Relaxed structures from a DFT study of interstitial Si near the interface of Si4O5N2 on Si(001)

They can include metastable forms and reference structures, such as a clean host or a free molecule. Learned potentials proposed many of the starting structures, and made any amorphous part.

A periodic cell (H6N22O54Si155), relaxed in r2SCAN:
237
Lattice="11.5491 0 0 0 11.5491 0 -0.5436 -0.5228 28.8671" pbc="T T T"
O 10.918 7.277 0.144
O 0.406 11.303 0.256
O 3.311 11.283 0.291
Si 9.305 3.819 0.539
Si 10.314 11.384 0.461
Si 2.204 3.537 0.636
O 5.159 5.997 0.561
Si 4.577 7.506 0.624
Si 4.952 11.225 0.598
Si 5.205 3.261 0.8
Si 9.472 7.421 0.983
Si 2.277 7.555 0.987
Si 1.852 11.312 1.082
Si 9.573 1.749 1.757
O 5.559 8.041 1.809
Si 9.557 9.552 1.93
Si 5.479 5.21 2.008
Si 1.795 5.496 1.999
Si 5.488 1.425 2.093
Si 1.84 1.788 2.191
Si 9.383 5.483 2.198
Si 1.822 9.389 2.349
Si 5.54 9.633 2.258
Si 7.596 1.661 3.19
Si 11.354 1.811 3.365
Si 11.404 5.519 3.397
Si 7.397 5.56 3.383
Si 7.623 9.614 3.355
Si 3.654 5.523 3.475
Si 11.342 9.416 3.482
Si 3.699 1.679 3.588
Si 3.693 9.528 3.709
Si 7.506 3.57 4.649
Si 7.508 7.568 4.66
Si 11.364 11.408 4.75
Si 11.373 3.649 4.81
Si 3.702 7.473 4.841
Si 11.356 7.458 4.78
Si 7.585 11.449 4.774
Si 3.7 3.636 4.87
Si 3.643 11.41 5.019
Si 5.671 3.577 6.13
Si 9.398 3.633 6.095
Si 5.655 7.497 6.132
Si 9.405 7.493 6.1
Si 1.738 3.617 6.181
Si 1.736 7.484 6.151
Si 1.668 11.393 6.221
Si 5.665 11.382 6.179
Si 9.472 11.41 6.153
Si 5.707 5.524 7.433
Si 9.449 1.754 7.542
Si 1.741 5.556 7.512
Si 9.391 5.557 7.458
Si 1.71 9.428 7.496
Si 5.633 9.428 7.49
Si 9.432 9.452 7.468
Si 1.721 1.734 7.586
Si 5.619 1.711 7.564
Si 3.762 5.438 8.74
Si 11.315 5.543 8.822
Si 3.667 9.402 8.804
Si 3.669 1.656 8.901
Si 7.529 1.735 8.915
Si 11.362 1.741 8.938
Si 7.533 5.594 8.905
Si 7.532 9.465 8.882
Si 11.346 9.467 8.854
Si 3.713 7.373 10.026
Si 11.259 7.509 10.107
Si 3.689 3.595 10.224
Si 7.505 7.554 10.247
Si 7.503 -0.176 10.298
Si -0.178 3.666 10.272
Si 7.518 3.661 10.251
Si 3.642 11.251 10.297
Si 11.338 11.352 10.304
Si 1.701 7.281 11.245
Si 9.433 3.641 11.598
Si 1.778 3.668 11.616
Si 5.592 3.677 11.606
Si 5.526 7.642 11.556
Si 9.443 7.596 11.596
Si 5.555 -0.166 11.659
Si 9.427 -0.152 11.671
Si 1.708 -0.079 11.698
Si 2.892 9.172 11.8
Si 9.466 5.616 12.823
Si 5.527 5.699 12.821
Si 1.75 5.619 12.914
Si 5.568 1.767 13.009
Si 9.412 9.498 13.048
Si 1.752 1.813 13.094
Si 9.439 1.77 13.05
Si 5.539 9.521 13.098
Si 1.787 9.91 13.601
Si 7.502 5.799 14.028
Si -0.216 5.476 14.219
Si 3.683 5.764 14.283
Si 7.48 1.748 14.386
Si -0.195 1.738 14.451
Si 3.698 1.879 14.454
Si 11.269 9.456 14.492
Si 7.524 9.663 14.504
Si 3.799 9.633 14.743
Si 7.327 3.888 15.29
Si -0.128 7.375 15.538
Si 7.527 7.585 15.568
Si 3.61 3.895 15.733
Si -0.263 3.66 15.829
Si -0.211 -0.182 15.862
Si 3.804 0.062 15.949
Si 3.736 7.537 15.905
Si 7.634 0.021 16.068
Si 9.068 3.903 16.757
Si 5.632 4.492 16.808
Si 9.474 7.121 16.77
Si 5.794 6.842 16.947
Si 1.685 6.922 16.945
Si 1.745 0.236 17.054
H 1.655 1.733 17.056
Si 1.703 4.415 17.071
Si 5.63 0.05 17.381
N 9.284 5.472 17.413
Si 9.675 0.032 17.515
O 8.316 2.825 17.816
O 1.366 7.899 18.234
O 5.404 10.184 18.254
O 6.05 4.018 18.363
N 9.757 7.685 18.406
N 5.697 1.414 18.505
O 6.301 7.03 18.501
O 9.464 10.294 18.485
O 10.233 1.18 18.578
O 1.997 3.742 18.551
Si 6.924 2.678 18.662
Si 9.705 6.056 18.943
Si 1.858 0.001 19.384
O 11.146 5.503 19.444
Si 9.382 8.983 19.426
N 3.576 -0.047 19.639
O 3.425 8.724 19.556
Si 4.442 9.995 19.575
Si 1.816 8.428 19.69
Si 4.558 1.376 19.833
Si 7.143 7.103 19.888
N 1.056 1.536 19.979
Si 1.935 3.086 20.04
N 7.799 8.708 20.031
Si 10.879 1.371 20.07
N 8.491 5.959 20.119
N 1.196 10.04 20.062
O 7.422 2.4 20.17
N 3.495 2.58 20.596
O 1.366 7.152 20.68
O 7.555 -0.253 20.828
Si 0.453 5.751 20.809
O 10.379 9.062 20.757
O 5.411 9.745 20.845
O 10.616 0.037 20.939
O 10.161 2.553 20.92
H 6.144 6.862 20.928
O 1.336 4.348 20.968
Si 7.019 9.788 21.091
Si -0.097 10.228 21.186
Si 7.055 1.236 21.27
N 5.375 1.211 21.388
Si 9.02 5.677 21.724
N 10.755 5.896 22.016
H 2.895 0.577 22.1
Si 3.879 1.662 22.102
O 8.623 4.194 22.235
Si 9.26 2.714 22.282
O 8.012 1.685 22.492
O 8.111 6.733 22.545
O 7.324 9.306 22.622
O 0.547 10.377 22.675
O 5.651 7.442 23.349
Si 7.237 7.841 23.315
O 10.195 2.483 23.568
O 3.941 2.082 23.676
H 1.247 4.715 23.721
Si 10.97 6.17 23.707
O 10.815 7.753 24.059
Si 1.014 10.898 24.163
H 7.082 4.388 24.304
N 0.869 5.461 24.29
O 3.231 8.091 24.317
O 2.523 -0.062 24.363
O 9.654 5.544 24.443
O 0.061 0.565 24.619
Si 4.712 7.511 24.667
Si 3.583 1.044 24.921
Si 10.493 1.679 24.934
N 7.842 7.752 24.915
N 7.115 4.951 25.143
N 0.885 9.492 25.124
O 4.605 6.021 25.343
Si 8.388 6.087 25.301
Si 10.912 8.761 25.331
O 4.919 0.271 25.408
O 9.794 9.921 25.397
Si 2.203 8.503 25.526
O 9.208 0.928 25.578
N 5.383 8.611 25.806
Si 1.357 5.548 25.946
O 11.009 2.788 25.973
Si 7.062 8.827 26.029
N 7.276 10.547 26.003
O 3.025 1.939 26.147
Si 5.736 5.138 26.139
O 1.814 7.077 26.195
Si 8.903 11.017 26.21
O 2.484 4.468 26.378
Si 5.937 -0.089 26.637
O 2.967 9.378 26.637
O 10.879 7.919 26.708
N 5.101 3.665 26.769
N 8.873 6.151 26.926
Si 3.407 3.285 27.003
N 0.013 5.258 26.99
Si 4.458 9.089 27.155
O 6.499 1.288 27.282
Si -0.383 3.62 27.337
O 6.295 6.027 27.39
Si 10.462 6.509 27.406
O 7.453 8.374 27.547
O 9.236 10.996 27.8
Si 6.086 2.745 27.901
Si 7.627 6.784 27.931
N 5.11 10.523 27.861
O 0.734 2.826 28.179
O 4.372 7.871 28.197
O 9.903 3.6 28.31
O 7.443 3.437 28.443
H 1.214 7.278 28.5
N 3.198 2.98 28.716

A periodic cell (H6N22O54Si155, charge -1, net moment 1 μB), relaxed in r2SCAN:
237
Lattice="11.5491 0 0 0 11.5491 0 -0.5436 -0.5228 28.8671" pbc="T T T"
O 10.913 7.297 0.146
O 0.398 11.334 0.256
O 3.31 11.307 0.281
Si 9.298 3.84 0.54
Si 10.303 11.403 0.46
Si 2.207 3.554 0.626
O 5.155 6.019 0.555
Si 4.576 7.529 0.62
Si 4.951 11.245 0.599
Si 5.213 3.28 0.803
Si 9.462 7.448 0.98
Si 2.277 7.585 0.976
Si 1.85 11.339 1.076
Si 9.549 1.77 1.752
O 5.56 8.066 1.802
Si 9.547 9.577 1.928
Si 5.476 5.236 2.006
Si 1.793 5.524 1.976
Si 5.487 1.447 2.101
Si 1.838 1.812 2.182
Si 9.365 5.514 2.189
Si 1.819 9.416 2.342
Si 5.535 9.655 2.26
Si 7.587 1.702 3.219
Si 11.343 1.832 3.335
Si 7.388 5.601 3.385
Si 11.397 5.559 3.363
Si 7.616 9.645 3.362
Si 3.645 5.553 3.464
Si 11.336 9.444 3.47
Si 3.691 1.71 3.589
Si 3.686 9.556 3.707
Si 7.5 3.633 4.678
Si 11.356 3.683 4.748
Si 7.499 7.601 4.676
Si 11.358 11.438 4.73
Si 7.584 -0.074 4.787
Si 3.694 7.5 4.839
Si 11.351 7.487 4.762
Si 3.689 3.674 4.865
Si 3.637 11.439 5.017
Si 1.692 3.659 6.122
Si 5.649 3.654 6.149
Si 9.431 3.683 6.085
Si 1.723 7.519 6.141
Si 5.638 7.541 6.148
Si 9.414 7.517 6.098
Si 9.485 -0.112 6.153
Si 1.654 11.425 6.207
Si 5.656 11.418 6.186
Si 1.682 1.798 7.527
Si 5.628 1.77 7.544
Si 9.47 1.801 7.515
Si 1.685 5.572 7.473
Si 5.648 5.594 7.492
Si 9.435 5.592 7.474
Si 1.701 9.464 7.49
Si 5.614 9.469 7.511
Si 9.461 9.469 7.465
Si 3.638 1.791 8.802
Si 3.636 5.529 8.76
Si 3.64 9.479 8.821
Si 7.553 9.477 8.848
Si 7.556 1.774 8.882
Si 11.364 1.774 8.931
Si 7.558 5.584 8.871
Si 11.346 5.625 8.896
Si 11.362 9.478 8.883
Si 3.585 7.461 10.048
Si 3.639 -0.101 10.146
Si 7.583 -0.15 10.229
Si 3.677 3.657 10.219
Si 7.592 7.536 10.167
Si -0.151 -0.167 10.3
Si -0.174 3.692 10.272
Si 7.514 3.673 10.256
Si -0.172 7.585 10.267
Si 5.547 7.477 11.26
Si 5.584 -0.078 11.432
Si 1.817 -0.171 11.646
Si 9.434 3.648 11.599
Si 1.776 3.655 11.617
Si 5.585 3.673 11.626
Si 1.791 7.542 11.606
Si 9.451 7.61 11.622
Si 9.467 -0.162 11.659
Si 4.757 9.444 12.145
Si 9.479 5.617 12.838
Si 5.52 5.733 12.809
Si 1.755 5.59 12.944
Si 1.745 1.744 13.03
Si 5.568 1.701 12.993
Si 9.449 1.756 13.032
Si 2.14 9.453 13.005
Si 9.506 9.505 13.083
Si 7.502 5.82 14.018
Si -0.21 5.44 14.246
Si 5.682 9.234 14.173
Si 3.682 5.742 14.315
Si 0.001 9.412 14.308
Si -0.182 1.678 14.42
Si 7.492 1.736 14.373
Si 3.667 1.821 14.42
Si 7.823 9.716 14.768
Si 3.554 9.5 14.991
Si 7.328 3.888 15.27
Si -0.108 7.377 15.513
Si 7.547 7.55 15.623
Si 3.599 3.838 15.73
Si -0.184 -0.282 15.785
Si -0.27 3.584 15.809
Si 3.66 0.048 15.98
Si 3.66 7.423 16.049
Si 7.692 0.09 16.16
Si 9.072 3.853 16.746
Si 5.624 4.449 16.794
Si 9.51 7.055 16.772
Si 1.61 6.806 17.002
Si 5.783 6.798 16.978
Si 1.643 0.307 17.095
H 1.418 1.781 17.148
Si 1.666 4.336 17.085
Si 5.592 0.002 17.348
N 9.335 5.403 17.432
Si 9.721 -0.003 17.506
O 8.309 2.777 17.805
O 5.382 10.138 18.23
O 1.315 7.812 18.288
O 6.042 3.968 18.351
N 9.782 7.629 18.415
N 5.673 1.366 18.487
O 6.295 6.95 18.538
O 9.52 10.257 18.487
O 10.296 1.145 18.566
Si 6.912 2.627 18.639
O 1.982 3.683 18.575
Si 9.728 6.004 18.956
Si 1.846 -0.034 19.402
Si 9.406 8.94 19.413
O 11.163 5.456 19.48
N 3.566 -0.094 19.64
O 3.41 8.679 19.555
Si 4.431 9.947 19.556
Si 1.803 8.379 19.711
Si 4.552 1.327 19.825
Si 7.162 7.062 19.897
N 1.064 1.498 20.043
N 7.815 8.672 20.008
Si 10.889 1.336 20.077
Si 1.938 3.045 20.067
N 8.508 5.922 20.133
N 1.194 9.999 20.085
O 7.412 2.355 20.15
N 3.504 2.539 20.603
O 1.379 7.115 20.733
O 7.561 -0.291 20.806
Si 0.468 5.713 20.839
O 10.379 9.023 20.771
O 5.418 9.698 20.817
O 10.599 0.003 20.94
O 10.151 2.521 20.91
O 1.353 4.312 21.005
H 6.181 6.844 20.96
Si 7.025 9.75 21.059
Si -0.107 10.198 21.193
Si 7.056 1.194 21.252
N 5.379 1.158 21.382
Si 9.028 5.643 21.735
N 10.759 5.862 22.038
H 2.914 0.532 22.112
Si 3.89 1.623 22.097
O 8.622 4.162 22.248
Si 9.255 2.68 22.273
O 8.011 1.648 22.477
O 8.12 6.697 22.566
O 7.329 9.276 22.597
O 0.53 10.379 22.688
O 5.651 7.431 23.35
Si 7.239 7.822 23.306
O 10.196 2.456 23.557
O 3.946 2.069 23.666
H 1.279 4.738 23.723
Si 10.971 6.159 23.719
O 10.815 7.745 24.062
Si 1.01 10.9 24.169
H 7.085 4.388 24.308
N 0.874 5.461 24.303
O 3.229 8.092 24.317
O 2.52 -0.064 24.371
O 9.662 5.535 24.465
O 0.069 0.569 24.648
Si 4.711 7.514 24.665
Si 3.582 1.045 24.918
Si 10.491 1.68 24.937
N 7.842 7.752 24.91
N 7.115 4.955 25.145
N 0.883 9.491 25.127
O 4.603 6.026 25.345
Si 8.389 6.089 25.305
Si 10.91 8.76 25.328
O 4.918 0.274 25.408
O 9.793 9.922 25.389
Si 2.203 8.508 25.528
O 9.204 0.929 25.575
N 5.381 8.621 25.797
O 10.984 2.804 25.972
Si 1.36 5.555 25.956
Si 7.061 8.833 26.017
N 7.274 10.554 25.993
O 3.028 1.948 26.139
Si 5.737 5.144 26.14
O 1.819 7.085 26.204
Si 8.902 11.017 26.205
O 2.489 4.477 26.383
Si 5.939 -0.081 26.635
O 2.97 9.39 26.632
O 10.876 7.925 26.707
N 5.103 3.671 26.765
N 8.871 6.158 26.93
Si 3.41 3.291 27.003
N 0.013 5.269 26.996
Si 4.462 9.103 27.151
O 6.5 1.297 27.278
Si -0.384 3.63 27.339
O 6.294 6.039 27.387
Si 10.46 6.518 27.411
O 7.451 8.387 27.535
O 9.233 10.997 27.793
Si 6.09 2.755 27.899
Si 7.624 6.799 27.93
N 5.113 10.535 27.859
O 0.747 2.834 28.159
O 4.378 7.882 28.188
O 9.918 3.615 28.331
O 7.453 3.452 28.415
H 1.214 7.316 28.49
N 3.206 2.989 28.713

A periodic cell (H6N22O54Si155, charge -1, net moment 1 μB), relaxed in r2SCAN:
237
Lattice="11.5491 0 0 0 11.5491 0 -0.5436 -0.5228 28.8671" pbc="T T T"
O 10.925 7.284 0.144
O 0.412 11.337 0.271
O 3.321 11.31 0.298
Si 9.307 3.828 0.54
Si 10.317 11.404 0.481
Si 2.216 3.543 0.625
O 5.163 6.012 0.562
Si 4.587 7.524 0.629
Si 4.962 11.242 0.61
Si 5.215 3.27 0.802
Si 9.482 7.435 0.99
Si 2.289 7.575 0.988
Si 1.863 11.338 1.095
Si 9.574 1.776 1.784
O 5.578 8.061 1.804
Si 9.569 9.567 1.941
Si 5.487 5.223 2.009
Si 1.818 5.505 1.978
Si 5.504 1.446 2.114
Si 1.857 1.814 2.202
Si 9.389 5.492 2.196
Si 5.552 9.649 2.267
Si 1.836 9.409 2.352
Si 7.602 1.705 3.243
Si 11.373 1.842 3.375
Si 11.43 5.519 3.362
Si 7.404 5.587 3.386
Si 7.634 9.638 3.371
Si 3.664 5.542 3.476
Si 11.359 9.434 3.487
Si 3.713 1.708 3.609
Si 3.705 9.548 3.718
Si 7.517 3.638 4.708
Si 11.383 7.444 4.737
Si 7.518 7.586 4.674
Si 11.388 11.437 4.747
Si 7.605 -0.08 4.801
Si 11.41 3.686 4.819
Si 3.716 7.49 4.848
Si 3.718 3.671 4.892
Si 3.661 11.43 5.033
Si 9.45 3.694 6.117
Si 1.734 7.489 6.133
Si 9.453 7.48 6.062
Si 1.766 3.655 6.217
Si 5.665 3.665 6.191
Si 5.661 7.542 6.158
Si 1.682 11.412 6.23
Si 5.679 11.407 6.203
Si 9.512 11.43 6.159
Si 9.531 9.42 7.403
Si 9.506 1.798 7.524
Si 5.664 5.617 7.536
Si 9.439 5.611 7.511
Si 1.695 9.424 7.467
Si 5.656 9.463 7.533
Si 1.752 1.754 7.606
Si 5.656 1.759 7.564
Si 1.757 5.604 7.553
Si 3.634 9.451 8.782
Si 7.656 9.451 8.786
Si 3.724 1.756 8.907
Si 7.586 1.8 8.878
Si 3.705 5.617 8.899
Si 7.554 5.624 8.931
Si 11.367 5.625 8.908
Si 11.376 9.479 8.876
Si -0.161 1.762 8.952
Si 7.722 -0.162 10.127
Si 3.641 7.587 10.215
Si 7.555 7.598 10.232
Si 3.638 11.335 10.178
Si -0.137 -0.176 10.309
Si -0.161 3.69 10.281
Si 3.695 3.67 10.259
Si 7.528 3.683 10.267
Si -0.167 7.588 10.254
Si 5.778 10.391 10.787
Si 5.582 7.817 11.528
Si 1.777 3.66 11.636
Si 5.602 3.73 11.629
Si 9.444 3.659 11.604
Si 1.746 7.557 11.643
Si 9.463 7.614 11.605
Si 1.842 -0.176 11.704
Si 9.488 -0.145 11.657
Si 4.561 -0.026 12.492
Si 9.461 5.631 12.834
Si 5.502 5.784 12.791
Si 9.445 1.77 13.032
Si 1.753 5.594 12.962
Si 1.773 1.766 13.071
Si 5.556 1.914 13.139
Si 1.808 9.45 13.092
Si 9.426 9.51 13.051
Si 5.539 9.506 13.25
Si 7.475 5.808 14.012
Si -0.228 5.449 14.239
Si 3.686 5.705 14.318
Si -0.186 1.718 14.422
Si 7.511 1.76 14.399
Si -0.172 9.426 14.377
Si 3.65 1.916 14.525
Si 7.549 9.668 14.52
Si 3.645 9.424 14.641
Si 7.303 3.903 15.281
Si -0.156 7.375 15.519
Si 7.489 7.574 15.578
Si -0.2 -0.23 15.797
Si 3.706 -0.064 15.828
Si -0.291 3.621 15.823
Si 3.547 3.882 15.815
Si 3.662 7.453 15.952
Si 7.614 0.015 16.066
Si 9.042 3.882 16.735
Si 5.599 4.469 16.811
Si 9.452 7.1 16.761
Si 1.717 0.2 17.035
Si 5.749 6.814 16.955
Si 1.61 6.872 16.967
H 1.65 1.695 17.075
Si 1.629 4.404 17.102
Si 5.559 -0.022 17.307
N 9.275 5.444 17.41
Si 9.669 -0.025 17.47
O 8.29 2.778 17.776
O 5.357 10.129 18.217
O 1.308 7.871 18.252
N 5.637 1.362 18.433
O 6.033 3.974 18.36
N 9.753 7.649 18.406
O 10.236 1.129 18.533
O 6.273 6.988 18.511
O 9.462 10.254 18.468
Si 6.89 2.617 18.604
O 1.925 3.713 18.575
Si 9.695 6.022 18.937
Si 1.828 -0.045 19.366
Si 9.372 8.948 19.415
O 11.127 5.459 19.458
Si 4.413 9.949 19.55
N 3.546 -0.094 19.623
O 3.395 8.678 19.555
Si 1.786 8.387 19.696
Si 4.526 1.331 19.789
Si 7.13 7.066 19.882
Si 10.853 1.327 20.036
N 1.03 1.488 19.978
Si 1.899 3.041 20.047
N 7.788 8.671 20.016
O 7.399 2.325 20.108
N 8.481 5.93 20.119
N 1.175 10.002 20.073
N 3.468 2.534 20.576
O 1.355 7.107 20.693
O 7.544 -0.298 20.809
Si 0.439 5.709 20.817
O 10.357 9.03 20.761
O 5.394 9.706 20.816
O 10.579 0.002 20.917
O 10.132 2.512 20.887
H 6.144 6.834 20.938
O 1.31 4.301 20.997
Si 7 9.748 21.067
Si 7.037 1.191 21.23
Si -0.124 10.202 21.183
N 5.357 1.168 21.343
Si 9.009 5.649 21.721
N 10.74 5.872 22.024
H 2.891 0.527 22.089
Si 3.869 1.618 22.07
O 8.615 4.163 22.226
Si 9.241 2.677 22.255
O 7.985 1.658 22.455
O 8.101 6.698 22.556
O 7.307 9.276 22.603
O 0.515 10.376 22.676
Si 7.229 7.819 23.311
O 5.643 7.423 23.356
O 10.174 2.444 23.546
O 3.944 2.052 23.642
H 1.263 4.734 23.711
Si 10.961 6.161 23.708
O 10.804 7.747 24.058
Si 1.006 10.893 24.158
H 7.081 4.386 24.313
N 0.865 5.461 24.292
O 3.231 8.092 24.321
O 2.518 -0.072 24.358
O 9.653 5.534 24.455
O 0.063 0.563 24.629
Si 4.71 7.512 24.675
Si 3.585 1.035 24.903
Si 10.487 1.674 24.928
N 7.839 7.749 24.912
N 7.114 4.953 25.148
N 0.882 9.486 25.119
Si 8.388 6.086 25.307
Si 10.909 8.755 25.329
O 4.919 0.263 25.401
O 4.603 6.026 25.359
O 9.795 9.919 25.408
Si 2.202 8.503 25.53
O 9.209 0.925 25.585
N 5.382 8.62 25.805
Si 1.358 5.546 25.946
O 11.001 2.796 25.956
Si 7.063 8.829 26.026
N 7.279 10.55 26.005
O 3.034 1.944 26.122
Si 5.738 5.142 26.148
O 1.817 7.075 26.197
Si 8.906 11.016 26.224
O 2.487 4.466 26.371
Si 5.937 -0.086 26.634
O 2.965 9.381 26.639
O 10.884 7.914 26.705
N 5.106 3.667 26.766
N 8.876 6.153 26.931
Si 3.413 3.282 26.995
N 0.015 5.256 26.99
Si 4.459 9.1 27.158
O 6.499 1.294 27.271
Si -0.38 3.615 27.332
O 6.302 6.032 27.396
Si 10.466 6.508 27.409
O 7.457 8.378 27.542
O 9.239 11.004 27.813
Si 6.091 2.748 27.901
Si 7.633 6.791 27.939
N 5.111 10.535 27.863
O 0.747 2.824 28.163
O 4.382 7.879 28.194
O 9.912 3.591 28.309
O 7.454 3.439 28.427
H 1.228 7.301 28.5
N 3.211 2.973 28.704

A periodic cell (H6N22O54Si155, charge -2), relaxed in r2SCAN:
237
Lattice="11.5491 0 0 0 11.5491 0 -0.5436 -0.5228 28.8671" pbc="T T T"
O 10.912 7.299 0.149
O 0.4 11.335 0.255
O 3.31 11.308 0.28
Si 9.299 3.839 0.545
Si 10.304 11.405 0.468
Si 2.207 3.556 0.633
O 5.153 6.02 0.557
Si 4.575 7.53 0.623
Si 4.95 11.247 0.606
Si 5.213 3.281 0.811
Si 9.463 7.451 0.988
Si 2.278 7.587 0.984
Si 1.851 11.34 1.08
Si 9.549 1.771 1.758
O 5.567 8.071 1.795
Si 9.547 9.58 1.936
Si 5.475 5.239 2.012
Si 1.792 5.525 1.983
Si 5.486 1.449 2.108
Si 1.838 1.814 2.187
Si 9.364 5.515 2.194
Si 1.819 9.419 2.348
Si 5.536 9.657 2.265
Si 7.585 1.707 3.228
Si 11.343 1.833 3.341
Si 7.387 5.604 3.391
Si 11.396 5.561 3.37
Si 7.615 9.647 3.371
Si 3.646 5.554 3.47
Si 11.337 9.446 3.478
Si 3.69 1.713 3.596
Si 3.688 9.556 3.713
Si 7.494 3.637 4.687
Si 7.498 7.602 4.685
Si 11.359 11.441 4.739
Si 7.582 -0.07 4.796
Si 11.353 3.683 4.754
Si 3.693 7.502 4.847
Si 11.35 7.489 4.772
Si 3.687 3.677 4.874
Si 3.639 11.44 5.024
Si 1.689 3.66 6.129
Si 9.428 3.688 6.09
Si 9.412 7.521 6.11
Si 9.484 -0.109 6.16
Si 5.645 3.659 6.162
Si 1.722 7.522 6.151
Si 5.636 7.543 6.159
Si 1.655 11.427 6.215
Si 5.654 11.421 6.197
Si 1.687 1.801 7.536
Si 9.465 1.806 7.52
Si 1.682 5.573 7.481
Si 5.643 5.598 7.506
Si 9.43 5.595 7.483
Si 1.702 9.468 7.5
Si 5.61 9.473 7.522
Si 9.457 9.475 7.476
Si 5.625 1.773 7.556
Si 3.638 1.786 8.822
Si 3.628 5.533 8.774
Si 3.638 9.482 8.835
Si 7.554 1.781 8.892
Si 11.362 1.779 8.93
Si 7.554 5.593 8.883
Si 11.342 5.63 8.904
Si 7.549 9.485 8.862
Si 11.36 9.483 8.891
Si 3.577 7.467 10.057
Si 3.644 -0.11 10.173
Si 7.575 -0.141 10.245
Si 3.683 3.662 10.23
Si 7.582 7.544 10.18
Si -0.158 -0.157 10.302
Si -0.175 3.693 10.275
Si 7.509 3.68 10.267
Si -0.18 7.59 10.277
Si 5.532 7.524 11.266
Si 5.586 -0.054 11.461
Si 1.806 -0.169 11.65
Si 1.776 3.659 11.618
Si 5.587 3.716 11.645
Si 9.435 3.652 11.602
Si 1.785 7.551 11.616
Si 9.443 7.618 11.635
Si 9.466 -0.164 11.665
Si 4.781 9.483 12.207
Si 9.481 5.616 12.844
Si 5.53 5.794 12.836
Si 1.745 1.748 13.032
Si 5.57 1.736 12.995
Si 9.444 1.758 13.035
Si 1.757 5.591 12.95
Si 2.068 9.462 13.026
Si 9.479 9.512 13.104
Si 7.517 5.829 14.037
Si -0.208 5.441 14.247
Si 5.699 8.86 14.189
Si 3.681 5.756 14.322
Si -0.027 9.408 14.325
Si -0.184 1.68 14.42
Si 7.487 1.743 14.38
Si 3.671 1.833 14.421
Si 7.76 9.722 14.743
Si 3.599 9.498 14.912
Si 7.332 3.891 15.271
Si -0.096 7.37 15.523
Si 7.557 7.565 15.627
Si 3.598 3.845 15.727
Si -0.183 -0.278 15.789
Si -0.269 3.584 15.811
Si 3.685 0.028 15.943
Si 3.664 7.45 16.033
Si 7.691 0.079 16.142
Si 9.073 3.856 16.748
Si 5.624 4.455 16.79
Si 9.514 7.06 16.775
Si 1.63 6.808 16.999
Si 5.791 6.81 16.97
Si 1.669 0.289 17.073
H 1.46 1.766 17.138
Si 1.668 4.342 17.083
Si 5.599 -0.005 17.334
N 9.341 5.401 17.442
Si 9.716 -0.006 17.5
O 8.314 2.779 17.813
O 5.384 10.136 18.232
O 1.314 7.804 18.296
O 6.039 3.963 18.351
N 9.801 7.625 18.43
N 5.676 1.358 18.485
O 6.287 6.937 18.548
O 9.524 10.256 18.493
O 10.293 1.139 18.57
Si 6.912 2.625 18.631
O 1.984 3.685 18.578
Si 9.736 6.001 18.958
Si 1.848 -0.037 19.387
Si 9.413 8.937 19.415
O 11.165 5.442 19.492
N 3.567 -0.098 19.645
O 3.411 8.677 19.566
Si 4.433 9.945 19.554
Si 1.804 8.376 19.711
Si 4.555 1.322 19.819
Si 7.165 7.058 19.893
N 1.066 1.495 20.036
N 7.819 8.668 20.008
Si 10.892 1.335 20.073
O 7.409 2.353 20.148
Si 1.941 3.042 20.062
N 8.512 5.92 20.138
N 1.194 9.998 20.083
N 3.507 2.534 20.602
O 1.38 7.113 20.743
O 7.565 -0.294 20.809
Si 0.474 5.708 20.842
O 10.377 9.028 20.782
O 5.42 9.696 20.818
O 10.156 2.521 20.912
O 10.606 0.008 20.95
O 1.361 4.308 21.013
H 6.196 6.845 20.97
Si 7.028 9.745 21.055
Si 7.057 1.192 21.247
Si -0.103 10.2 21.191
N 5.38 1.152 21.382
Si 9.031 5.641 21.735
N 10.763 5.858 22.045
H 2.914 0.528 22.114
Si 3.891 1.618 22.091
Si 9.257 2.677 22.27
O 8.626 4.16 22.253
O 8.012 1.646 22.475
O 8.126 6.689 22.58
O 7.33 9.272 22.596
O 0.536 10.376 22.689
Si 7.242 7.819 23.305
O 5.652 7.428 23.355
O 10.194 2.454 23.561
O 3.947 2.067 23.663
H 1.298 4.759 23.719
Si 10.972 6.158 23.722
O 10.813 7.746 24.065
Si 1.012 10.899 24.168
H 7.087 4.393 24.311
N 0.876 5.463 24.31
O 3.23 8.09 24.321
O 2.521 -0.064 24.377
O 9.668 5.534 24.477
O 0.069 0.566 24.65
Si 4.713 7.514 24.669
Si 3.584 1.048 24.917
Si 10.492 1.679 24.938
N 7.842 7.754 24.912
N 7.118 4.956 25.149
N 0.884 9.491 25.129
Si 8.391 6.092 25.308
Si 10.911 8.76 25.331
O 4.919 0.275 25.41
O 4.606 6.027 25.351
O 9.794 9.922 25.394
Si 2.204 8.508 25.532
O 9.207 0.929 25.581
N 5.382 8.623 25.8
O 10.989 2.802 25.974
Si 1.361 5.557 25.962
Si 7.061 8.835 26.018
N 7.275 10.556 25.996
O 3.031 1.953 26.138
Si 5.739 5.145 26.146
O 1.822 7.086 26.211
Si 8.903 11.018 26.212
O 2.491 4.48 26.388
Si 5.939 -0.08 26.639
O 2.971 9.394 26.631
O 10.878 7.925 26.71
N 5.105 3.672 26.769
N 8.871 6.162 26.934
Si 3.412 3.292 27.009
N 0.012 5.269 26.998
Si 4.462 9.104 27.154
O 6.499 1.299 27.28
Si -0.384 3.629 27.342
O 6.297 6.041 27.391
Si 10.46 6.519 27.416
O 7.45 8.389 27.537
O 9.233 10.996 27.798
Si 6.09 2.755 27.907
Si 7.625 6.803 27.936
N 5.113 10.536 27.862
O 0.75 2.837 28.161
O 4.373 7.879 28.184
O 9.916 3.612 28.329
O 7.455 3.452 28.417
H 1.216 7.317 28.498
N 3.207 2.99 28.716
